Computed values

crystal; case; functional; remark; highest H vibrational frequency in the harmonic approximation [cm-1]; QB(H) [e]
interstitial H in amorphous Ga2O3; charge -1, with H bonded to Ga at 1.54 Å, Ga at 1.86 Å, and 2.27 Å from the nearest O; DFT-r2SCAN; "a learned potential made the glass; this method's wavenumbers just missed their lab check"; 2105; -0.44
hydrogen interstitial in low-density a-InGaZnO₄ with a density of 5.24 g cm⁻³; charge -1, with H bonded to Ga at 1.56 Å, and 2.81 Å from the nearest O; DFT-r2SCAN; "a learned potential made the glass; this method's wavenumbers just missed their lab check"; 1919; -0.39
interstitial H in amorphous In-Ga-Zn oxide (In:Ga:Zn = 1:1:2); charge -1, with H bonded to Zn at 1.68 Å, Zn at 1.81 Å, and 2.58 Å from the nearest O; DFT-r2SCAN; "a learned potential made the glass; this method's wavenumbers just missed their lab check"; 1331; -0.43
H interstitial in amorphous In₂O₃; charge -1, with H bonded to In at 2.00 Å, In at 2.03 Å, and 2.47 Å from the nearest O; DFT-r2SCAN; "a learned potential made the glass; this method's wavenumbers just missed their lab check"; 1154; -0.46
interstitial H in amorphous In-Ga-Zn oxide (In:Ga:Zn = 1:1:4); charge -1, with H bonded to Zn at 1.66 Å, Zn at 1.83 Å, and 2.44 Å from the nearest O; DFT-r2SCAN; "a learned potential made the glass; this method's wavenumbers just missed their lab check"; 1468; -0.44
one H substituting for O in amorphous In-Ga-Zn oxide (In:Ga:Zn = 10:1:1); charge -1, with H bonded to Ga at 1.55 Å, and 2.75 Å from the nearest O; DFT-r2SCAN; "a learned potential made the glass; this method's wavenumbers just missed their lab check"; 1922; -0.41
interstitial H in a non-crystalline In-Ga-Zn mixed oxide (In:Ga:Zn = 1:3:6 by moles of metal); charge -1, with H bonded to Zn at 1.65 Å, Zn at 1.70 Å, and 2.32 Å from the nearest O; DFT-r2SCAN; "a learned potential made the glass; this method's wavenumbers just missed their lab check"; 1447; -0.40
one H substituting for O in amorphous In-Ga-Zn oxide (In:Ga:Zn = 1:3:2); charge -1, with H bonded to Zn at 1.58 Å, Ga at 1.83 Å, and 2.31 Å from the nearest O; DFT-r2SCAN; "a learned potential made the glass; this method's wavenumbers just missed their lab check"; 1806; -0.43
interstitial H in amorphous In-Ga-Zn oxide (In:Ga:Zn = 1:4:1); charge -1, with H bonded to Zn at 1.67 Å, In at 1.82 Å, and 2.44 Å from the nearest O; DFT-r2SCAN; "a learned potential made the glass; this method's wavenumbers just missed their lab check"; 1815; -0.44
O vacancy capturing one H in amorphous Ga-Zn-O (Ga:Zn = 1:5); charge -1, with H bonded to Zn at 1.68 Å, Zn at 1.74 Å, and 2.58 Å from the nearest O; DFT-r2SCAN; "a learned potential made the glass; this method's wavenumbers just missed their lab check"; 1449; -0.46
interstitial H in a non-crystalline In-Ga-Zn mixed oxide (In:Ga:Zn = 4:2:3 by moles of metal); charge -1, with H bonded to Zn at 1.61 Å, Zn at 2.01 Å, and 2.33 Å from the nearest O; DFT-r2SCAN; "a learned potential made the glass; this method's wavenumbers just missed their lab check"; 1545; -0.41
interstitial hydrogen in amorphous indium gallium oxide (In:Ga = 3:1); charge -1, with H bonded to Ga at 1.54 Å, and 2.46 Å from the nearest O; DFT-r2SCAN; "a learned potential made the glass; this method's wavenumbers just missed their lab check"; 2047; -0.37